compound, symmetry, system, method, remark, result, measured
MgAg₂Sn, "P4/mmm, tetragonal", -, HSE06 hybrid DFT, -, lowest optical phonon at the zone centre (negative if imaginary) 72.12 cm⁻¹, -
Zr4PdAg, P4/mmm, -, HSE06 hybrid DFT, -, volume 21 Å³ per atom, -
Ba₂YAsO₆, "Fm3̄m, cubic", -, GGA-PBEsol, -, calculated smallest direct gap 3.342 eV, -
In₃AlAs₄, "P3m1, trigonal", -, r2SCAN meta-GGA, -, lowest optical phonon at the zone centre (negative if imaginary) 38.31 cm⁻¹; mean lattice thermal conductivity at 300 K 18.77 W/(m K); lattice thermal conductivity across the c axis at 300 K 20.69 W/(m K); mean lattice thermal conductivity at 300 K with a single isotope of each element 18.80 W/(m K), -
BaSrNi2O6, Fm-3m, -, TM, doubtful, density of states within about 0.4 eV of the Fermi level 0.962 states/eV per atom; spin polarisation near the Fermi level -43.10 %, -
Cs₂ThBrCl₄I, "I4mm, tetragonal", -, GGA-PBEsol, doubtful: the cell and its end members may not have kept one structure, energy of mixing from Cs2ThBr5I and Cs2ThCl5I in the I4mm structure -0.787 meV/atom, -
ZrTiSb2, R-3m, -, PET-OMat-S (machine-learned potential), -, formation energy -0.4 eV per atom, -
LuAlNb₂O₈, "Cm, monoclinic", -, SevenNet-l3i5 (machine-learned potential), -, formation energy -2.9 eV per atom, -
CaAuAs, "P6₃mc, hexagonal", -, HSE06 hybrid DFT, doubtful: it includes the strain energy of another functional's geometry, formation energy -0.9 eV per atom, -
La2GaSn2Ge, P-6m2, -, PET-OMat-S (machine-learned potential), without LO-TO splitting, highest zone-center phonon 189 cm⁻¹, -
Zn₂SnSiN₄, "I4̄, tetragonal", ε_biax = +2% in the (001) plane, GGA-PBEsol, -, calculated smallest direct gap 1.502 eV, -
LiSrBi, "P6₃/mmc, hexagonal", -, GGA-PBEsol, -, hole mass (harmonic mean over directions) 0.094 m_e; shear modulus (Hill average) 26.50 GPa; Young's modulus (Hill average) 62.34 GPa; elastic constant C11 75.91 GPa; elastic constant C12 13.20 GPa, -
CdHgBe₄S₆, "P3m1, trigonal", -, GGA-PBEsol, -, elastic Debye temperature 367.4 K, -
InGeSb, "P6₃mc, hexagonal", -, HSE06 hybrid DFT, -, lowest optical phonon at the zone centre (negative if imaginary) 43.67 cm⁻¹, -
SrMoO₄, "C2/c, monoclinic", same cell size and shape as HgMoO₄, r2SCAN+D3(BJ)-ATM, -, lowest optical phonon at the zone centre (negative if imaginary) 60.32 cm⁻¹; mean electronic relative permittivity 3.781; long-wavelength refractive index (mean over directions) 1.945, unstrained SrMoO4 (I41/a): refractive index 1.91 (at 589 nm)
Ag₂GeTe₃, "Cmc2₁, orthorhombic", -, GGA-PBEsol, -, volume 30 Å³ per atom, -
La₂Si₂Te, "R3̄m, rhombohedral", same cell size and shape as La₂Ge₂Te, HSEsol+SOC, -, calculated band gap 0.0 eV, -
W₃S₂Se₄, "P3m1, trigonal", -, rVV10, -, formation energy -0.3 eV per atom, -
BeZnCd4Te6, Cm, -, PET-OMAD-S (machine-learned potential), -, lowest optical phonon at the zone centre (negative if imaginary) 31.94 cm⁻¹, -
Ru₂Si, "Fm3̄m, cubic", -, DFT-LDA, without LO-TO splitting, highest zone-center phonon 411 cm⁻¹, -
Mn₂FePb, "P4/mmm, tetragonal", -, vdW-DF-cx, -, magnetic moment 2.0 μB per atom, -
WAs₂, "P6₄22, hexagonal", -, GGA-PBEsol, -, volume 16 Å³ per atom, -
AgNiSn, "P4/nmm, tetragonal", -, HSE06 hybrid DFT, doubtful: it includes the strain energy of another functional's geometry, formation energy 0.0 eV per atom, -
MgScIrCu, "F4̄3m, cubic", -, MACE-MPA-0 (machine-learned potential), -, longitudinal speed of sound in a polycrystal 4.398 km/s; transverse speed of sound in a polycrystal 2.062 km/s; elastic Debye temperature 273.8 K, -
Sr2AuCu, R3m, -, MACE-MPA-0 (machine-learned potential), without LO-TO splitting, highest zone-center phonon 152 cm⁻¹, -
Na₃Cd₂Cl₇, "I4/mmm, tetragonal", -, HSE06 hybrid DFT, -, calculated band gap 3.9 eV, -
ZrZnCoAl, F-43m, -, HISS, -, electron effective mass 1.15 electron masses, -
Mn₆Se₄TeS, "Cm, monoclinic", -, DFT-LDA, -, magnetic moment 2.5 μB per atom, -
Ti₂Bi, "I4/mmm, tetragonal", -, rMS-RPBEl, -, density of states within about 0.2 eV of the Fermi level 1.152 states/eV per atom, -
Ca₂IrAgC, "P4/mmm, tetragonal", -, HSEsol, without LO-TO splitting, highest zone-center phonon 813 cm⁻¹, -
Ca2In2S5, P-3m1, -, rVV10, -, electron effective mass 0.17 electron masses, -
Ca₂Y₄SO₇, "R3m, rhombohedral", -, r2SCAN meta-GGA, -, static dielectric constant 15, -